Simulation summary

Formula, Symmetry, Case, Theory, Remark, Result, experimental value
SbAlPAs, No. 160, -, HSE, -, density of states within about 0.2 eV of the Fermi energy 0.247 states/eV per atom; average electron speed at the Fermi level 12.39 10⁵ m/s, -
Ni-Al compound NiAl, No. 198, -, r²SCAN-L, -, density of states within about 0.2 eV of the Fermi energy 0.359 states/eV per atom, -
Mn-Fe-Ni compound Mn2Fe3Ni2, No. 107, -, GGA-PBEsol, "doubtful: the cells may be in different spin or electronic states, so their differences needn't come from the stated change", density of states within about 0.2 eV of the Fermi energy 1.132 states/eV per atom; degree of spin polarisation around EF -20.55 %; maximum local spin moment 2.283 Bohr magnetons, -
Ti-Pt-Al compound TiPt2Al, No. 123, -3% (001) biaxial strain, rev-vdW-DF2, -, density of states within about 0.2 eV of the Fermi energy 0.533 states/eV per atom; average electron speed at the Fermi level 4.434 10⁵ m/s; mean biaxial stress (tension positive) -7.398 GPa, -
Mg-Hf-Pt-Zn compound MgHf2Pt4Zn, No. 166, +1.2% uniaxial deformation along [0001], HSE, -, density of states within about 0.2 eV of the Fermi energy 0.396 states/eV per atom; ΔE vs. the undeformed cell 1.379 meV atom⁻¹; σ_uniaxial (tensile > 0) 2.117 GPa, -
Ag4AlSnSb2 (silver aluminum tin antimonide), No. 115, -, r²SCAN, -, density of states within about 0.2 eV of the Fermi energy 0.284 states/eV per atom, -
La2NBr2, No. 164, -, vdW-DF-C09, -, density of states within about 0.2 eV of the Fermi energy 0.370 states/eV per atom, -
Fe-Al compound Fe3Al, No. 225, -3.6% uniaxial deformation along [111], TM, -, density of states within about 0.2 eV of the Fermi energy 0.840 states/eV per atom; average electron speed at the Fermi level 2.506 10⁵ m/s; degree of spin polarisation around EF -46.82 %; maximum local spin moment 2.315 Bohr magnetons; ΔE vs. the undeformed cell 19.36 meV atom⁻¹; σ_uniaxial (tensile > 0) -15.38 GPa, "unstrained Fe3Al (Fm-3m): ordered moment 1.46 μB (for Fe, Fe II site, average)"